Simulation summary

| Compound | Symmetry | System | Functional | Remark | Result |
|---|---|---|---|---|---|
| SnRh3 | P6_3/mmc, No. 194 | (10-10) face, 9.6 Å thick | r2SCAN+SOC | - | work function φ 4.7 eV |
| Pd4RuTi3 | P4/mmm, No. 123 | (110) face, 4.5 Å thick | PET-OMAD-S (machine-learned potential) | - | surface formation energy 1.7 J/m² |
| Nb3As2P | Imm2, No. 44 | As(P)^{×}, 36 atoms/cell | r2SCAN meta-GGA | - | mean radial displacement of the defect's first coordination shell (positive outward) 0.044 Å; maximum host-atom displacement 0.048 Å |
| Ag5PS4Cl2 | Cm | neutral Ag interstitial, 36-atom cell, from the pure elements | MACE-MPA-0 (machine-learned potential) | - | formation enthalpy 0.5 eV |
| NiSe4S2F2 | Cm, No. 8 | - | r2SCAN+rVV10 | - | m_e* 1.18 m_0 |
| Zr6GeSb2 | P31m, No. 157 | Va(Sb)^{×}, 27 atoms/cell | r2SCAN+SOC | - | D(E) averaged from about 0.4 eV below to about 0.4 eV above E_F 0.602 states/eV per atom |
| Sc4Rh3Cu | P4/mmm | - | DFT (PBEsol) | - | heat of formation -0.8 eV atom⁻¹ |
| Pd5Ti3 | P4/mmm, No. 123 | Zr(Ti) (next to 9 Pd and 5 Ti), 1 out of 12 | DFT (PBEsol) | - | D(E) averaged from about 0.4 eV below to about 0.4 eV above E_F 0.745 states/eV per atom |
| Pd3Zn2O8 | C2/m | - | r2SCAN meta-GGA | - | orientationally averaged effective hole mass (harmonic average) 2.774 m_0 |
| rock-salt HfN | Fm-3m, No. 225 | - | AM05 | - | D(E) averaged from about 0.4 eV below to about 0.4 eV above E_F 0.295 states/eV per atom |
| Zn4Pd3Mg2 | C2/m, No. 12 | - | DFT (PBEsol) | - | D(E) averaged from about 0.2 eV below to about 0.2 eV above E_F 0.298 states/eV per atom; Voigt–Reuss–Hill shear modulus 37.19 GPa; Hill-averaged Young's modulus 100.7 GPa; ν_VRH 0.354; polycrystalline P-wave velocity 4.544 km s⁻¹; transverse elastic wave velocity in the polycrystal 2.162 km s⁻¹ |
| Fe2Co3Ga | P-3m1 | (10-10) surface, 6.9 Å film | DFT-LDA | - | computed energy gap 0.0 eV |
| B1 InP | - | Pt(In), 1 out of 16 | DFT (PBEsol) | - | D(E) averaged from about 0.4 eV below to about 0.4 eV above E_F 0.446 states/eV per atom |
| TiTaMoAl | P4mm | - | GAM | - | computed energy gap 0.0 eV |
| Al4Ga2InN7 | R3m, No. 160 | - | HSEsol | - | computed width of the largest electronic gap close to E_F 2.465 eV; computed energy separation between the highest filled and lowest empty states 2.465 eV |
| Ga2BN2P | Imm2 | - | PET-MAD-S 1.6 (machine-learned potential) | - | mean atomic volume 12 Å^3/atom |
| Cd5Mg3Se8 | Pm, No. 6 | S(Se) (site 6 of 6), 1 out of 16 | HSE06 hybrid DFT | - | computed width of the largest electronic gap close to E_F 2.294 eV; computed energy separation between the highest filled and lowest empty states 2.294 eV |
| Rh5CrMg2B2 | P4/mbm, No. 127 | C(B), 1 out of 8 | PBEsol+DMFT | not the ground state | long-time d-shell moment in the paramagnet (maximum over sites) 3.081 Bohr magnetons; max. d-shell μ_inst 3.452 Bohr magnetons |
| ZnCd4S5 | R3m, No. 160 | - | DFT (PBEsol) | - | heat of formation -0.7 eV atom⁻¹ |
| Sc3HfPd4 | R-3m | - | SevenNet-0 (machine-learned potential) | - | heat of formation -0.8 eV atom⁻¹ |
| tetragonal GeP | I4mm | (110) surface, 10.0 Å film | DFT (PBEsol) | - | work function φ 4.3 eV |
| Zn4Ca3 | Immm, No. 71 | (010) face, 6.6 Å thick | r2SCAN meta-GGA | doubtful | D(E) averaged from about 0.2 eV below to about 0.2 eV above E_F 0.669 states/eV per atom |
| chalcopyrite CuBSe2 | I-42d, No. 122 | Al(Cu), 1 out of 10 | M08-SO | doubtful: the moment doesn't fit the electron count, so bands are partly filled on this k-mesh | computed width of the largest electronic gap close to E_F 2.413 eV; computed energy separation between the highest filled and lowest empty states 0.000 eV; total spin magnetic moment of the cell 1.25 Bohr magnetons; largest atomic spin magnetic moment 0.208 Bohr magnetons |
| NbWSe3Te | P3m1 | As substituting for Te (site 2 of 2), 1 in 6 | OFR2 | - | D(E) averaged from about 0.4 eV below to about 0.4 eV above E_F 0.560 states/eV per atom |